## non-crystalline Al2O3 with 7.2 surface OH groups per square nanometer, reaction [C2H3O2]* + AlMe3 → Me* + [C2H3O2]AlMe2* (AlMe3 = trimethylaluminium) at a full inhibitor layer of acetic acid (bound by AcOH + OH* → C2H3O2* + H2O; 5.4 per nm²), less one molecule per cell,, A = 1.11 nm² per cell
r²SCAN+rVV10 results
remark: not checked against measurements; one patch of a glass that a learned potential made; the reference layer relaxed to a lower form; the slab has a lower form
transition-state energy (relative to the separated reactants): 0.44 eV
activation barrier (from the adsorbed state): 1.94 eV

## amorphous SiO2 with 4.1 OH per nm², reaction O-H* + Ru(dmpd)2 → O-Ru(dmpd)* + Hdmpd (Ru(dmpd)2 = bis(2,4-dimethylpentadienyl)ruthenium) at a full inhibitor layer of acetic acid (bound by AcOH + OH* → C2H3O2* + H2O; 3.4 per nm²), 1.45 nm² cell
rev-vdW-DF2//r²SCAN+rVV10 results
remark: not checked against measurements; from a constrained structure, not a true saddle; one patch of a glass that a learned potential made; the slab has a lower form
transition-state energy (relative to the separated reactants): 0.84 eV
activation barrier (from the adsorbed state): 1.51 eV
shift of the transition-state energy by the inhibitor (inhibited less uninhibited surface, each at its best site): 0.66 eV

## amorphous Si3N4, surface groups: 4.3 NH2/nm² + 4.3 NH/nm², reaction [C5H7O2]* + Ti(NMe2)4 → NMe2* + [C5H7O2]Ti(NMe2)3 (Ti(NMe2)4 = tetrakis(dimethylamido)titanium) at a full inhibitor layer of acetylacetone (enol) (bound by Hacac + NH2* → C5H7O2* + NH3; 3.4 per nm²), less one molecule per cell,, A = 1.16 nm² per cell
ωB97M-V//r²SCAN+rVV10 results
remark: not checked against measurements; from a constrained structure, not a true saddle; its edge-sharing tetrahedra may be unusually reactive; one patch of a glass that a learned potential made; the slab has a lower form
transition-state energy (relative to the separated reactants): 3.18 eV
activation barrier (from the adsorbed state): 3.82 eV

## amorphous SiN:H containing 20 at.% hydrogen (modeled as Si44N62H26), reaction Si-N + CH3OH → Si-OCH3 + H-N of one molecule with one Si-N bond, at one 1.79 Å bond picked for a low transition state, with the attacked Si bonded to 1 H and 3 N, and the leaving N to 1 H and 2 Si at angles of 119° and 126° to the bond
r²SCAN on r²SCAN+rVV10 geometries results
remark: barely checked against measurements; the glass is a bond-switching model; probably about 0.2 eV too low, to judge by coupled cluster on molecules; includes a lasting rearrangement of the glass
transition-state energy (relative to the free gas and the empty glass): 0.52 eV

## bare Co(0001), reaction Ru(EtCp)2 → C14H17Ru* + H* (by C-H scission; Ru(EtCp)2 = bis(ethylcyclopentadienyl)ruthenium) at a full inhibitor layer of 3-hexyne (bound by hexyne → C6H9* + ½ H2; 3.4 per nm²), less one molecule per cell,, 1.47 nm² cell
r²SCAN+rVV10 results
remark: not checked against measurements
transition-state energy (relative to the separated reactants): 0.20 eV
activation barrier (from the adsorbed state): 1.02 eV
shift of the transition-state energy by the inhibitor (inhibited less uninhibited surface, each at its best site): 0.82 eV
reaction energy (from the separated reactants to the adsorbed products): -0.47 eV

## bare W(110), reaction Hf(NMe2)4 → C8H23HfN4* + H* (by C-H scission; Hf(NMe2)4 = tetrakis(dimethylamido)hafnium) at a full inhibitor layer of 1,2,4-triazole (bound by triazole → C2H3N3*; 2.7 per nm²), 1.48 nm² cell
rev-vdW-DF2//r²SCAN+rVV10 results
remark: not checked against measurements
transition-state energy (relative to the separated reactants): -0.87 eV
activation barrier (from the adsorbed state): 0.29 eV
shift of the transition-state energy by the inhibitor (inhibited less uninhibited surface, each at its best site): 2.17 eV
reaction energy (from the separated reactants to the adsorbed products): -1.38 eV

## non-crystalline HfO2 with 6.7 surface OH groups per square nanometer, reaction Ru(tmm)(CO)3 → Ru(tmm)(CO)2* + CO (Ru(tmm)(CO)3 = tricarbonyl(trimethylenemethane)ruthenium) at a full inhibitor layer of aniline (bound by aniline + OH* → C6H6N* + H2O; 4.2 per nm²), less one molecule per cell,, A = 1.19 nm² per cell
ωB97M-V//r²SCAN+rVV10 results
remark: not checked against measurements; from a constrained structure, not a true saddle; one patch of a glass that a learned potential made
transition-state energy (relative to the separated reactants): 1.46 eV
activation barrier (from the adsorbed state): 2.15 eV
shift of the transition-state energy by the inhibitor (inhibited less uninhibited surface, each at its best site): 0.75 eV

## Cu2O(100) surface bearing 5.6 bridging OH groups per nm², representing the native oxide of copper, reaction O-H* + Ru(tmm)(CO)3 → O-Ru(CO)3(tmm·H)* (Ru(tmm)(CO)3 = tricarbonyl(trimethylenemethane)ruthenium) at a full inhibitor layer of acetylacetone (enol) (bound by Hacac + OH* → C5H7O2* + H2O; 2.8 per nm²), less one molecule per cell,, A = 1.43 nm² per cell
HSE06-D3(BJ)//r²SCAN+rVV10 results
remark: not checked against measurements
transition-state energy (relative to the separated reactants): 0.77 eV
activation barrier (from the adsorbed state): 1.48 eV
shift of the transition-state energy by the inhibitor (inhibited less uninhibited surface, each at its best site): 0.46 eV
reaction energy (from the separated reactants to the adsorbed products): 0.30 eV

## HfAl2O5 (amorphous), reaction Al-O + H2O → Al-OH + H-O of one molecule with one Al-O bond, single typical site, bond length 1.75 Å, target Al coordination: 4 O, leaving O coordination: 1 Al and 2 Hf, angles to the bond at O: 96°, 126°
PBE0-D3(BJ) on r²SCAN+rVV10 geometries results
remark: barely checked against measurements; a learned potential made the glass; other bonds change too; probably about 0.2 eV too low, to judge by coupled cluster on molecules; the search is unsure in glasses with a metal; the attacked bond doesn't fully break; includes a lasting rearrangement of the glass
transition-state energy (relative to the free gas and the empty glass): 1.49 eV

## bare Ru(0001), reaction [C4H9S]* + HfI4 → I* + [C4H9S]HfI3 at a full inhibitor layer of butanethiol (bound by BuSH → C4H9S* + ½ H2; 5.7 per nm²), less one molecule per cell,, 1.57 nm² cell
rev-vdW-DF2//r²SCAN+rVV10 results
remark: not checked against measurements; a lower path may exist; from a constrained structure, not a true saddle; the top may be a constrained point on the way into the layer
transition-state energy (relative to the separated reactants): 1.28 eV

## native oxide of molybdenum, modeled as amorphous MoO3 with 4.1 OH per nm², reaction Ru(dmbd)(CO)3 → Ru(dmbd)(CO)2* + CO (Ru(dmbd)(CO)3 = tricarbonyl(2,3-dimethylbutadiene)ruthenium), A = 1.46 nm² per cell
rev-vdW-DF2//r²SCAN+rVV10 results
remark: r2SCAN+rVV10 missed its lab check on barriers; an approximate top, which may be no true saddle; its electronic state is in doubt; one patch of a glass that a learned potential made
transition-state energy (relative to the separated reactants): 0.28 eV

## Si4O5N2 (amorphous), reaction Si-N + H2O → Si-OH + H-N of one molecule with one Si-N bond, lowest located in a site search for this bond type
PBE0-D3(BJ) on r²SCAN+rVV10 geometries results
remark: barely checked against measurements; a learned potential made the glass; probably about 0.2 eV too low, to judge by coupled cluster on molecules; the attacked bond doesn't fully break
transition-state energy (relative to the free gas and the empty glass): 0.04 eV